{"compound": "HfO2", "space_group": "Pmn21", "system": "(010) surface, 10.2 Å film", "measured": "bulk HfO2 (amorphous): band gap = 5.7 eV (electron energy loss spectroscopy)", "method": "HSE", "theoretical electronic band gap [eV]": 5.38}
{"compound": "Sn4MnTe5(110) surface", "space_group": "I4, #79", "system": "20.7 Å thick film", "method": "HSE", "remark": "not the ground state", "theoretical electronic band gap [eV]": 0.63}
{"compound": "CdS", "space_group": "R3m, #160", "measured": "CdS (wurtzite, P63mc): band gap = 2.5 eV (bulk)", "method": "HSE12s", "theoretical electronic band gap [eV]": 2.27}
{"compound": "Mg2Zn3CdSe4Te2", "space_group": "Cm", "method": "r²SCAN", "theoretical electronic band gap [eV]": 1.29}
{"compound": "In8Se3S", "space_group": "Cm", "method": "HSE", "theoretical electronic band gap [eV]": 0.00}
{"compound": "gamma-H4NBr", "space_group": "P4/nmm", "method": "r2SCAN+D3(BJ)", "theoretical electronic band gap [eV]": 5.01}
{"compound": "BiNiZr", "space_group": "Cmcm, #63", "system": "two-dimensional crystal, thickness 1 layer", "method": "PBEsol+DMFT", "theoretical electronic band gap [eV]": 0.00}
{"compound": "FeVTa2(110) surface", "space_group": "Fm-3m, #225", "system": "10.8 Å thick film", "method": "GGA-PBEsol", "theoretical electronic band gap [eV]": 0.00}
{"compound": "CuGeP2", "space_group": "I-42d, #122", "method": "BEEF-vdW", "theoretical electronic band gap [eV]": 0.00}
{"compound": "LiFeAl2O6", "space_group": "C2/m", "method": "HISS", "remark": "not the ground state", "theoretical electronic band gap [eV]": 3.22}
{"compound": "Ag2InSe2S", "space_group": "Cc", "method": "r2SCAN+D3(BJ)-ATM", "theoretical electronic band gap [eV]": 0.00}
{"compound": "Nb2PdSe2S4", "space_group": "C2/m, #12", "method": "rVV10", "theoretical electronic band gap [eV]": 0.00}
{"compound": "Hf2V3Fe", "space_group": "P63/mmc", "system": "(10-10) surface, 13.3 Å film", "method": "HSEsol", "theoretical electronic band gap [eV]": 0.00}
{"compound": "Ta4Rh", "space_group": "I4/m", "system": "(110) surface, 10.1 Å film", "method": "LDA", "theoretical electronic band gap [eV]": 0.00}
{"compound": "NbYSi(100) surface", "space_group": "I4/mmm, #139", "system": "3.9 Å thick film", "method": "HISS", "theoretical electronic band gap [eV]": 0.00}
{"compound": "HgTl2Br4(100) surface", "space_group": "C2/m, #12", "system": "11.8 Å thick film", "method": "HSEsol", "theoretical electronic band gap [eV]": 2.76}
{"compound": "Ga2Cu3Y(10-10) surface", "space_group": "P6_3/mmc, #194", "system": "7.1 Å thick film", "method": "HISS", "theoretical electronic band gap [eV]": 0.00}
{"compound": "Al2GaAsSb2(010) surface", "space_group": "Cm, #8", "system": "4.2 Å thick film", "method": "HSEsol", "theoretical electronic band gap [eV]": 2.08}
{"compound": "ordered Pd4Ga3Sn0.5Ge0.5", "space_group": "R3, #146", "method": "r²SCAN", "theoretical electronic band gap [eV]": 0.00}
{"compound": "Cs2TeCl4I2(101) surface", "space_group": "I4/mmm, #139", "system": "6.3 Å thick film", "method": "LDA", "theoretical electronic band gap [eV]": 2.38}
{"compound": "SrMn2F6", "space_group": "C2/m", "system": "(010) surface, 4.1 Å film", "method": "HSE", "remark": "not the ground state", "theoretical electronic band gap [eV]": 4.59}
{"compound": "Ga6P5As", "space_group": "C2", "method": "HSE", "theoretical electronic band gap [eV]": 2.16}
{"compound": "Mg2C3", "space_group": "C2/m, #12", "method": "HSE03", "theoretical electronic band gap [eV]": 2.18}
{"compound": "Sn2CuPd(11-20) surface", "space_group": "P-3m1, #164", "system": "6.1 Å thick film", "method": "HSE", "theoretical electronic band gap [eV]": 0.00}